First-principles data

crystal & symmetry & case & method & remark & result \\
\hline
α-Al$_2$O$_3$ & R$\bar{3}$c & Fe atom occupying an Al lattice site ($\mathrm{Fe_{Al}}$), neutral, 5 unpaired electrons, 1e20 defects/cm³, 300 K, relaxation-time approximation & PBEsol (partly with r2SCAN force constants) + T-matrix and Boltzmann transport & the same calculation in r2SCAN missed its lab check; leaves out scattering by the defect's spin or reorientation & vibrational frequency below which modes carry 50% of the phonon heat flux 4.3 THz; phonon MFP Λ at κ$_{cum}$/κ$_L$ = 50% 49 nm \\
orthorhombic Pca2_1 ZrO$_2$:Y (6.25% of cation sites) with compensating vacancies on 1.56% and additional uncompensated vacancies on 3.12% of the O sites & - & stress-free, one quasi-random Zr30Y2O61 cell, uniform polarization reversal with oxygen crossing the cation planes, through Pbcm & HSE06 on r2SCAN+rVV10 geometries & not checked against measurements & transition-state energy for polarization switching, relative to the initial polar state 160.7 meV per formula unit \\
a-InGaZnO$_4$ obtained at a quenching rate of 3 K ps⁻¹ & - & Ga atom (bonded to 4 O; 2.76 Å from the defect) at interstitial H (charge -1; as H on metal; nearest metals Zn at 1.8 Å, Zn at 2.0 Å, Ga at 2.0 Å, Ga at 2.8 Å and Zn at 3.1 Å) & HSE06 on r2SCAN geometries & such values missed their lab check; a learned potential made the glass; usually not the lowest form at this charge; the sign means little, as η is near 1 & ⁷¹Ga quadrupolar coupling constant C_Q 25.1 MHz \\
SiCl$_4$ on the (0001) face of low-quartz SiO$_2$ bearing 9.7 geminal silanol groups per nm² & - & coverage 0.70 per nm², intact & r2SCAN+rVV10 & - & slab deformation energy 0.00 eV; adsorbate preparation energy 0.00 eV; interaction energy of the deformed adsorbate and surface -0.37 eV; nonlocal vdW term of the adsorption energy -0.27 eV; zero-point energy change upon adsorption (ΔZPE) 0.01 eV; highest harmonic wavenumber of the adsorbate 611 cm^-1 \\
single interstitial Mo atom in a-WN & - & relaxed from the largest voids, mean over sites & DFT (r2SCAN) & this method missed its lab check; a learned potential made the glass; a lower path may be missing; other atoms move most in some hops; single hops understate the barrier to diffusion & lowest hopping barrier (single jump) 1.47 eV; solution energy at the saddle point of the lowest-barrier hop, relative to bulk Mo 1.44 eV \\
clean C54-TiSi$_2$(001) & - & reaction [C4H9O3P]H* + MoCl5 → [C4H9O3P]MoCl4* + HCl at a full inhibitor layer of butylphosphonic acid (bound by BuPO3H2 → PC4H10O3* + H*; 3.8 per nm²), 1.57 nm² cell & r2SCAN+rVV10 & not checked against measurements; the separated products may be too high; the slab has a lower form & energy of the separated products relative to the separated reactants -0.20 eV \\
third transition state in the aqueous cleavage of the Zr-O bond of Zr(OH)3-OSi(OH)3 (a cluster model of a silicate of Zr) by H2O2 (keeping its O-O bond) & - & 3 further explicit waters, etchant at 1 mol/L, a path on which the metal first binds the new group; at this point: Zr-O forms and 2 H transfers & ωB97M-V/SMD//B3LYP-D4 & - & bond order (Wiberg) of the Zr–O linkage to the departing fragment 0.37; IAO partial charge of the central Zr 1.68 e; leaving O atom charge (IAO) -0.96 e; Wiberg bond order (WBO) of the forming zirconium–oxygen bond 0.55 \\
wurtzite GaN & - & As atom occupying a N lattice site paired with a F atom occupying a N lattice site ($\mathrm{As_{N}}$–$\mathrm{F_{N}}$), charge +2 & DFT (r2SCAN) & such values missed their lab check & initial-state N 1s core-level binding-energy shift relative to the perfect crystal, averaged over 2 atoms 3.5 Å from the defect center 0.98 eV; initial-state N 1s BE shift vs. pristine bulk (one atom, 3.9 Å from defect center) 1.02 eV; initial-state N 1s core-level binding-energy shift relative to the perfect crystal, averaged over 2 atoms 4.1 Å from the defect center 0.90 eV; initial-state N 1s core-level binding-energy shift relative to the perfect crystal, averaged over 2 atoms 4.5 Å from the defect center 0.86 eV \\
clean β-Si$_3$N$_4$(0001) surface & - & etch step COF2(g) → COF (on 1 N and 1 Si) + F (on 1 Si) (COF2 breaking its C-F bond), 1.50 nm² cell & HSE06-D3(BJ)//r2SCAN+rVV10 & the surface is metastable, as it has a lower form & calculated pre-reaction bandgap of the thin slab with surface states 3.77 eV; slab HOMO energy vs. vacuum before the reaction step -6.76 eV; slab LUMO energy vs. vacuum before the reaction step -2.99 eV; calculated band gap of the thin slab with adsorbed products, including surface states 3.66 eV \\
gaseous LaOBr & - & name: bromooxolanthanum & ωB97M-V//ωB97X-D3(BJ) & - & La-centred 6s character of the orbital holding the additional electron in the structurally relaxed anion 62 %; La-centred 5d character of the orbital holding the additional electron in the structurally relaxed anion 8 %; portion of the geometry-optimised anion's extra-electron orbital falling outside the shells occupied in the free atoms 27 %; rms radius of the added electron's orbital at the anion equilibrium geometry 3.0 Å \\
Cl–H bond cleavage in adsorbed HCl on Co(0001), leaving Cl* and H* & - & - & harmonic transition-state theory on RPBE//rev-vdW-DF2 & the path may rise further; only an estimate, as no saddle converged; the reactant is unbound in this method, so this means little & log10(k$_1$/s⁻¹), forward step, T = 200 °C 9.2; log10(k$_1$/s⁻¹), forward step, T = 300 °C 9.6; log10(k$_1$/s⁻¹), forward step, T = 400 °C 9.9 \\
Si at the Σ5 (310)[001] symmetric tilt grain boundary in fcc Ir & - & interstitial, 1.07 solute atoms per nm² & PBEsol + Landauer transport & the same calculation in r2SCAN missed its lab check on pure metals' clean boundaries; may not be converged & additional specific resistance due to the solute -0.030 fΩ m²; resistance-area product 0.754 fΩ m²; mean electron reflectance 60.8 %; G/A (Landauer) 0.8065 ×10¹⁵ S/m² \\
clean Si(001)-(2×1) surface & - & band of the umbrella of SiH3 bonded to Si (one mode per cell) at the reacting site after the step Si2H6(g) → Si2H5* + H* (at neighbouring atoms of two dimers in one row (bare Si and bare Ge)), 2.4 nm² cell & r2SCAN+rVV10 & not checked against measurements; this method's intensities are noisy on Si and Ge, and weak ones by twofold or more; the product may have lower forms & IR intensity per cell with the field normal to the surface 0.0 km/mol \\
wurtzite AlN & P6$_3$mc & Ba atom occupying an Al lattice site ($\mathrm{Ba_{Al}}$), charge -1, no free-carrier scattering, 1e20 defects/cm³, averaged over directions & HSE06 (partly with r2SCAN force constants) + T-matrix and Boltzmann transport & the same calculation in r2SCAN missed its lab check on dopants that give free carriers; the defect's scattering is probably a little low; from a small supercell, whose images affect the defect strongly & lattice contribution to thermal conductivity at 300 K including boundary scattering with L$_b$ = 20 nm 26.6 W/mK; lattice contribution to thermal conductivity at 300 K including boundary scattering with L$_b$ = 100 nm 51.3 W/mK; lattice contribution to thermal conductivity at 300 K including boundary scattering with L$_b$ = 1000 nm 72.3 W/mK \\
substitutional Hf on one Si site 3.0 Å below the Si-terminated NiSi$_2$(111) surface & - & - & RPBE on rescaled rev-vdW-DF2 geometries & the same calculation in rev-vdW-DF2 missed its lab check on pure metals & substitution energy of Hf for Si relative to bulk Hf and bulk Si -0.24 eV; E$_{seg}$ (vs. equivalent site 4.6 Å deep, negative when this site is preferred) -0.32 eV \\
cubic AsB & - & H interstitial paired with a H interstitial ($\mathrm{H_{i}}$–$\mathrm{H_{i}}$), in its lowest form at each charge & DFT (r2SCAN) & not checked against measurements & relaxation volume ΔV$_{rel}$ of the 0 charge state 11.7 Å³; slope of the defect formation energy versus biaxial strain in the (001) plane (tensile positive) for charge state 0 -158 meV/%; rate of change of the formation energy with uniaxial-stress tensile strain along [110], q = 0, lowest value over orientations -112 meV/%; dE_f/dε for uniaxial stress ∥ [110] (ε > 0 in tension, q = 0, max. over orientations) -43 meV/% \\
AlMe2Cl adsorbed on hydroxylated anatase TiO2(001), with 4.7 terminal OH per nm² & - & coverage 0.78 per nm², intact & RPBE-D3//r2SCAN+rVV10 & not checked against measurements; the real surface's reconstruction is left out; at best metastable, as a reacted form is lower in r2SCAN+rVV10 & E(adsorbate/surface) − E(surface) − ½E([AlMe2Cl]2) -0.87 eV \\
Mn at the Σ5 (210)[001] symmetric tilt grain boundary in fcc Cu & - & substituting for Cu, 1.17 solute atoms per nm² & LDA + Landauer transport & the same calculation in r2SCAN missed its lab check on pure metals' clean boundaries; what a magnetic solute adds depends strongly on the functional; may not be converged & AR_↑ 0.297 fΩ m²; RA_↓ 0.486 fΩ m² \\
(0001)-oriented WZ Al$_{0.67}$Sc$_{0.33}$N between two shorted SrRuO$_3$(001) electrodes terminated by SrO planes & - & 8 cation planes thick, ordered alloy with zigzag chains of the rarer cation, cubic perovskite SrRuO3 strained to fit the film, abrupt single-domain model, polarity named as it started, planes counted from the interface that the polarization points away from & r2SCAN+rVV10 & not checked against measurements; the electrode is strained by up to 6.2%; the film didn't stay uniform, so its phase and any polarization are only the starting ones; an electrode reconstructed & DOS at the Fermi level in cation layer 7 0.00082 per eV per cation; DOS at the Fermi level in cation layer 8 0.0041 per eV per cation \\
dissociative ionization of gaseous AsCl$_2$(NCO) into AsCl(NCO) + Cl⁺ + 2 e⁻ by electron impact & - & - & ωB97M-V//ωB97X-D3(BJ) & not checked against measurements & thermochemical onset at 0 K 16.17 eV \\
gaseous InCl3(OMe2)⁺ & - & doublet, cation of: trichloro(dimethyl ether)indium & ωB97X-D3(BJ) & - & In partial atomic charge (Hirshfeld) 0.71 e; minimum Hirshfeld charge on a single Cl atom -0.13 e; most positive Hirshfeld charge on a single Cl atom 0.03 e; Hirshfeld charge on the dimethyl ether ligand 0.37 e; spin population (Hirshfeld) of the indium atom 0.01; minimum Cl atomic spin population (Hirshfeld) 0.00 \\
Al$_7$BN$_8$ & Cm & Sb atom occupying a B lattice site ($\mathrm{Sb_{B}}$), an ordered alloy & hybrid DFT (HSE06) & the host's gap may be too narrow & (+2/0) charge transition level above the VBM 2.63 eV; (+2/0) charge transition level below the CBM 2.43 eV; (0/-2) charge transition level above the VBM 4.00 eV; (0/-2) charge transition level below the CBM 1.06 eV \\
gaseous AlMe(dmae) & - & name: (2-dimethylaminoethoxo)(methyl)aluminium & ωB97M-V//ωB97X-D3(BJ) & not checked against measurements & VIE 5.84 eV; IE_ad 4.72 eV; vertical electron affinity 0.01 eV; AEA 0.46 eV; negative-ion vertical detachment energy 0.79 eV \\
amorphous SiOCN with 11% H (modelled as Si40O40N18C10H14) & - & one H2 molecule, at one cell's bottleneck, in a ring of 8 Si, 1 C, 2 N and 5 O atoms, centred 2.15 Å from the nearest atom of the undisturbed glass, closest contact H to H 2.09 Å, at the transition state & r2SCAN+rVV10 & the glass is a bond-switching model; the top is approximate, as no saddle converged & ω$_{harm}$ of the guest (highest mode, fixed host) 4410 cm^-1; ω$_{harm}$ of the guest (2nd highest mode, fixed host) 440 cm^-1; 3rd highest harmonic frequency of the guest (host atoms fixed) 420 cm^-1; rigid-host harmonic frequency ω of guest mode 4 (in descending order of frequency) 340 cm^-1; rigid-host harmonic frequency ω of guest mode 5 (in descending order of frequency) 200 cm^-1 \\